{"formula": "Si diffusion along the (21-31) twin boundary in hcp Ru", "xc": "RPBE", "remark": "the same calculation in r2SCAN missed its lab check", "energy of the segregated solute minus that at its most stable site in bulk Ru [eV]": -1.08}